r²SCAN gives Si on Ge's site next to interstitial O in diamond-cubic Ge (Fd-3m) (at the measured lattice, charge 0) (remark: such values missed their lab check; one k-point can split like atoms by about 0.3 eV) an initial-state Ge 2p core-level binding energy shift relative to the pristine crystal for an atom 3.9 Å from the defect center of -0.06 eV, an initial-state Ge 2p core-level binding energy shift relative to the pristine crystal for an atom 4.2 Å from the defect center of 0.06 eV, an initial-state Ge 2p core-level binding energy shift relative to the pristine crystal for an atom 4.3 Å from the defect center of 0.06 eV, an initial-state Ge 2p core-level binding energy shift relative to the pristine crystal for an atom 4.4 Å from the defect center of -0.15 eV, a mean initial-state Ge 2p binding energy shift of 2 atoms at 4.5 Å from the defect centre, relative to the pristine crystal of -0.04 eV and a mean initial-state Ge 2p binding energy shift of 2 atoms at 5.9 Å from the defect centre, relative to the pristine crystal of -0.08 eV.